Calculated properties

- the gas-phase ligand exchange TaH2(CH3O)3 + SiH4 → TaH3(CH3O)2 + SiH3OCH3: PW6B95-D3(BJ) on a saddle from the learned potential OrbMol-v2 (remark: not checked against measurements; DFT didn't confirm this saddle) singlet transition-state energy without ZPE relative to the free reactants 2.4 kJ mol⁻¹
- gas-phase ligand exchange Sc(acac)3 + AlH3 → ScH(acac)2 + AlH2(acac), acac: acetylacetonate: ωB97M-V on a saddle from the learned potential OrbMol-v2 (remark: not checked against measurements; DFT didn't confirm this saddle) singlet transition-state energy without ZPE relative to the free reactants -32.1 kJ mol⁻¹
- gas-phase oxidative addition Cu(hfac) + NH3 → CuH(hfac)(NH2), hfac: hexafluoroacetylacetonate: r2SCAN-D4 on a saddle from the learned potential OrbMol-v2 (remark: not checked against measurements; DFT didn't confirm this saddle) triplet transition-state electronic energy versus separated reactants 233.6 kJ mol⁻¹
- gas-phase ligand exchange between In(C₂H₅)₂(CH₃) and Zn(C₂H₅)₂ to form In(C₂H₅)₃ and Zn(C₂H₅)(CH₃): PBE0-D3(BJ) on a saddle from the learned potential OrbMol-v2 (remark: not checked against measurements; DFT didn't confirm this saddle) singlet transition-state energy without ZPE relative to the free reactants -31.0 kJ mol⁻¹
- the gas-phase insertion RuCl4 + SiF2 → Ru(SiClF2)Cl3: r2SCAN-D4 on a saddle from the learned potential OrbMol-v2 (remark: not checked against measurements; DFT didn't confirm this saddle; a ground state's spin is unsure) singlet transition-state energy without ZPE relative to the free reactants -17.0 kJ mol⁻¹
- gas-phase silylation TaCp(CO)4 + SiH4 → Ta(SiH3)(CO)4 + CpH: PW6B95-D3(BJ) on a saddle from the learned potential OrbMol-v2 (remark: not checked against measurements; DFT didn't confirm this saddle) singlet transition-state energy without ZPE relative to the free reactants 332.2 kJ mol⁻¹
- the gas-phase silylation TaH3Cp2 + SiH4 → TaH2(SiH3)Cp2 + H2: PW6B95-D3(BJ) on a saddle from the learned potential OrbMol-v2 (remark: not checked against measurements; DFT didn't confirm this saddle) singlet transition-state energy without ZPE relative to the free reactants 121.2 kJ mol⁻¹
- protonolysis reaction W(NH₂)Br₄(g) + NH₃(g) → W(NH₂)₂Br₃(g) + HBr(g): PW6B95-D3(BJ) on a saddle from the learned potential OrbMol-v2 (remark: not checked against measurements; DFT didn't confirm this saddle; strong spin-orbit coupling is left out) doublet transition-state energy without ZPE, relative to the free reactants 38.8 kJ mol⁻¹